Simulation summary

formula; space group; theory; elastic stiffness c11 [GPa]; elastic stiffness c12 [GPa]; elastic stiffness c13 [GPa]; elastic stiffness c33 [GPa]
AgInSe2; R-3m; WC; 113.4; 52.27; 59.98; 98.01